Simulation summary

formula  space group  case  theory  remark  axial ⁹¹Zr hyperfine coupling b (A∥ = a + 2b) [MHz]
monoclinic zirconium(IV) oxide  -  substitutional nitrogen on the oxygen site, charge 0, spin 1/2, on the O site with 3 Zr at a mean 2.09 Å, about C1 symmetry, nucleus: Zr with 6 O at 2.07 to 2.28 Å and 1 N at 2.12 Å, 2.12 Å from the atom with the most spin  r2SCAN on HSE06 geometries  this charge is never the stable one; the isotropic part lacks core polarization; in a test radical the isotropic part was over 25% off the all-electron value  -1.70
ordered Hf₀.₅Zr₀.₅O₂  Pc, no. 7  substitutional iron on the hafnium site, polar orthorhombic phase, Hf and Zr in alternate (001) planes, charge +2, spin 2, about C1 symmetry, nucleus: Zr with 7 O at 2.01 to 2.35 Å, 3.28 Å from the atom with the most spin  PBEsol on HSE06 geometries  hardly checked against measurements for such a metal; a lower, rearranged state exists; the ground state is unsure; the isotropic part lacks core polarization  -0.85